crystal, space group, method, tuned share of exact exchange at short range [%], spread of the Wannier function that it's tuned on [Å²]
ZnMo2O7, P21, an optimally tuned hybrid (PBE-based), 23.5, 1.04
InSbS2, P21/m, an optimally tuned hybrid (PBE-based), 23.5, 5.48
TiSn7O16, Immm, an optimally tuned hybrid (PBE-based), 24.1, 0.93
Mg4ZnO5, C2/m, an optimally tuned hybrid (PBE-based), 34.2, 0.89
GeAsSe, Pnna, an optimally tuned hybrid (PBE-based), 29.3, 2.60
BiCuO2, P21/m, an optimally tuned hybrid (PBE-based), 24.1, 1.27
YP5 (yttrium pentaphosphide), P21/m, an optimally tuned hybrid (PBE-based), 18.0, 2.34
BaAg2GeS4, I-42m, an optimally tuned hybrid (PBE-based), 28.3, 2.41
AgCuGa2O4, P-6m2, an optimally tuned hybrid (PBE-based), 27.4, 0.73
half-Heusler lithium zinc phosphide, -, an optimally tuned hybrid (PBE-based), 23.1, 3.63
Li3PaSe4, P2/c, an optimally tuned hybrid (PBE-based), 34.1, 2.47
pyrochlore lutetium stannate, -, an optimally tuned hybrid (PBE-based), 26.3, 1.02